First-principles data

Q: What does r²SCAN give for a neutral In monovacancy ($\mathrm{V_{In}}$) in tetragonal SrInBi$_2$ (P4/mmm, No. 123) (32-atom simulation cell, with respect to the elemental phases) (remark: doubtful)?
A: The formation enthalpy is 0.14 eV.

Q: What does MS0 give for the neutral Rb self-interstitial ($\mathrm{Rb_{i}}$) in trigonal RbGaSbH (P3m1, No. 156) (36-atom simulation cell, with respect to the elemental phases) (remark: doubtful: it includes the strain energy of another functional's geometry)?
A: The formation enthalpy is 2.15 eV.

Task: estimate the r²SCAN result for a neutral Te vacancy in La6BiSb3Te2 (P-1) (36-atom cell, from the pure elements).
Answer: formation enthalpy 4.66 eV

Task: estimate the PBEsol result for a neutral Ca vacancy in BaCaMgAu2 (I-4m2) (25-atom cell, from the pure elements).
Answer: formation enthalpy 1.22 eV

Task: estimate the r²SCAN result for a neutral Rh monovacancy ($\mathrm{V_{Rh}}$) (11-fold site) in hexagonal SrRh$_6$As$_4$ (P$\bar{6}$m2, No. 187) (33-atom simulation cell, with respect to the elemental phases).
Answer: formation enthalpy 1.11 eV

Task: estimate the HSE06 result for neutral H at an interstitial site ($\mathrm{H_{i}}$) in monoclinic YNi$_4$Cu$_8$ (C2/m, No. 12) (26-atom simulation cell, with respect to the elemental phases) (remark: doubtful: it includes the strain energy of another functional's geometry).
Answer: formation enthalpy 0.02 eV

Task: estimate the vdW-DF2 result for a neutral Sn vacancy (site 2 of 2) in Cd3ZnSn2O8 (Pm) (28-atom cell, from the pure elements) (remark: doubtful: it includes the strain energy of another functional's geometry).
Answer: formation enthalpy 9.31 eV

Task: estimate the WC result for the neutral F self-interstitial ($\mathrm{F_{i}}$) in trigonal NaSnGaF$_6$ (P312, No. 149) (27-atom simulation cell, with respect to the elemental phases) (remark: doubtful: it includes the strain energy of another functional's geometry).
Answer: formation enthalpy -0.81 eV

Task: estimate the SevenNet-l3i5 (machine-learned potential) result for a neutral Pb vacancy (next to 2 Se and 4 Te) in Pb4SeTe3 (Cmmm) (32-atom cell, from the pure elements).
Answer: formation enthalpy 1.18 eV

Task: estimate the PBEsol result for a neutral P-on-Ru antisite in RuFeP2 (Pmc21) (32-atom cell, from the pure elements).
Answer: formation enthalpy 3.37 eV

Q: What does PBEsol give for a neutral Ru antisite on the Na site in Na2RuF6 (P-31m, No. 162) (27-atom host supercell, chemical potentials taken from the elemental phases)?
A: The formation enthalpy is 5.77 eV.

Q: What does r2SCAN+SOC give for a neutral Si monovacancy ($\mathrm{V_{Si}}$) in monoclinic ordered Ge$_{0.875}$Si$_{0.125}$ (P2$_1$/m, No. 11) (Ge-rich limit, 64-atom supercell) (remark: doubtful: it includes the strain energy of another functional's geometry)?
A: The formation enthalpy is 2.89 eV.

Task: estimate the PBEsol result for a neutral In antisite on the Zn site ($\mathrm{In_{Zn}}$) in trigonal AgZnIn (P3m1, No. 156) (27-atom simulation cell, with respect to the elemental phases) (remark: doubtful).
Answer: formation enthalpy -0.07 eV

Task: estimate the r2SCAN+D4 result for a neutral Al monovacancy ($\mathrm{V_{Al}}$) (4-fold site) in tetragonal ZnAl$_5$S$_8$ (I$\bar{4}$m2, No. 119) (28-atom simulation cell, with respect to the elemental phases) (remark: doubtful: it includes the strain energy of another functional's geometry).
Answer: formation enthalpy 0.37 eV

Task: estimate the PET-OMAD-S (machine-learned potential) result for a neutral Ti monovacancy ($\mathrm{V_{Ti}}$) (site 2 of 5) in orthorhombic Ti$_7$WCu$_8$ (Amm2, No. 38) (32-atom simulation cell, with respect to the elemental phases).
Answer: formation enthalpy 2.91 eV

Q: What does r²SCAN give for a neutral Y antisite on the In site ($\mathrm{Y_{In}}$) in hexagonal LaY$_2$In$_6$ (P6/mmm, No. 191) (27-atom simulation cell, with respect to the elemental phases)?
A: The formation enthalpy is 0.60 eV.

Q: What does PBEsol give for a neutral S vacancy in Cd2Hg2SSe3 (P3m1) (32-atom cell, from the pure elements)?
A: The formation enthalpy is 1.68 eV.

Task: estimate the PBEsol result for a neutral Mg-on-Ga antisite (5-fold site) in Sr2MgAg4Ga3 (P-4m2) (30-atom cell, from the pure elements).
Answer: formation enthalpy 0.54 eV

Q: What does SevenNet-l3i5+D3(BJ) (machine-learned potential) give for a neutral Sn antisite on the Se site ($\mathrm{Sn_{Se}}$) (next to 2 Sn and 1 Ti) in monoclinic ordered TiSnS$_{2.5}$Se$_{1.5}$ (Cm, No. 8) (24-atom simulation cell, with respect to the elemental phases)?
A: The formation enthalpy is 0.04 eV.

Task: estimate the HSE06 result for the neutral F self-interstitial ($\mathrm{F_{i}}$) in monoclinic ScMoO$_4$F (C2/m, No. 12) (28-atom simulation cell, with respect to the elemental phases).
Answer: formation enthalpy 0.52 eV

Task: estimate the r²SCAN result for a neutral Cu antisite on the Pd site ($\mathrm{Cu_{Pd}}$) in orthorhombic PdCuGaO$_4$ (Imma, No. 74) (28-atom simulation cell, with respect to the elemental phases).
Answer: formation enthalpy -0.36 eV

Q: What does HSE06 give for a neutral Si antisite on the Mn site ($\mathrm{Si_{Mn}}$) (site 1 of 3) in orthorhombic Mn$_5$Co$_6$Si (Immm, No. 71) (24-atom simulation cell, with respect to the elemental phases) (remark: doubtful: it includes the strain energy of another functional's geometry)?
A: The formation enthalpy is -1.70 eV.

Q: What does SevenNet-0 (machine-learned potential) give for a neutral V-on-Cr antisite (site 3 of 3) in V3Cr5 (Cmmm) (32-atom cell, V-rich)?
A: The formation enthalpy is -0.07 eV.

Q: What does HSE06 give for a neutral O vacancy (site 5 of 6) in Ca4LuB3O10 (Cm) (36-atom cell, from the pure elements)?
A: The formation enthalpy is 6.49 eV.

Q: What does r²SCAN give for a neutral Li interstitial in SrScAgSSe2 (Cmcm) (36-atom cell, from the pure elements)?
A: The formation enthalpy is -0.01 eV.

Q: What does PET-OMAD-S (machine-learned potential) give for a neutral K monovacancy ($\mathrm{V_{K}}$) in tetragonal ordered Rb$_{0.5}$K$_{0.5}$CdAs (P4mm, No. 99) (24-atom simulation cell, with respect to the elemental phases)?
A: The formation enthalpy is 1.47 eV.

Q: What does PBEsol give for a neutral Co monovacancy ($\mathrm{V_{Co}}$) (next to 1 Co, 2 Fe, 7 Ni and 2 Pd) in monoclinic Fe$_3$Co$_3$PdNi$_9$ (Pm, No. 6) (32-atom simulation cell, with respect to the elemental phases)?
A: The formation enthalpy is 1.31 eV.

Q: What does LDA give for a neutral Ni monovacancy ($\mathrm{V_{Ni}}$) (site 3 of 3) in tetragonal La$_2$Ni$_4$GaSi$_3$ (P$\bar{4}$m2, No. 115) (30-atom simulation cell, with respect to the elemental phases) (remark: doubtful: it includes the strain energy of another functional's geometry)?
A: The formation enthalpy is 1.40 eV.

Q: What does MACE-MPA-0 (machine-learned potential) give for a neutral Ni antisite on the Nb site ($\mathrm{Ni_{Nb}}$) in cubic NbNi$_5$ (F$\bar{4}$3m, No. 216) (Nb-rich limit, 24-atom supercell)?
A: The formation enthalpy is 2.94 eV.

Task: estimate the HSE06 result for a neutral Zn monovacancy ($\mathrm{V_{Zn}}$) in tetragonal La$_2$ZnO$_2$ (I4/mmm, No. 139) (25-atom simulation cell, with respect to the elemental phases) (remark: doubtful: it includes the strain energy of another functional's geometry).
Answer: formation enthalpy 0.19 eV

Q: What does HSE06 give for neutral H at an interstitial site ($\mathrm{H_{i}}$) in trigonal CsHgAlF$_6$ (P312, No. 149) (27-atom simulation cell, with respect to the elemental phases) (remark: doubtful: it includes the strain energy of another functional's geometry)?
A: The formation enthalpy is 0.47 eV.

Q: What does PET-OMAD-S (machine-learned potential) give for a neutral Cu monovacancy ($\mathrm{V_{Cu}}$) (next to 5 Cu, 4 Ga and 2 Sc) in monoclinic Sc$_3$Cu$_6$Ga$_5$ (C2/m, No. 12) (28-atom simulation cell, with respect to the elemental phases)?
A: The formation enthalpy is 1.07 eV.